{"formula": "amorphous Si2N2O slab bearing NH2 (1.7 nm⁻²), OH (3.4 nm⁻²) and NH (3.4 nm⁻²)", "case": "reaction N-H* + MoOCl4 → N-MoOCl3* + HCl, A = 1.18 nm² per cell", "xc": "r²SCAN+rVV10", "remark": "its edge-sharing tetrahedra may be unusually reactive; one patch of a glass that a learned potential made; other bonds change too; the slab has a lower form", "length of the new Mo-N bond in the product [Å]": 1.95}